triclinic SbNOF6 in No. 1 was studied in r2SCAN+rVV10, where its shear modulus equals 9 GPa and its Young modulus equals 25 GPa.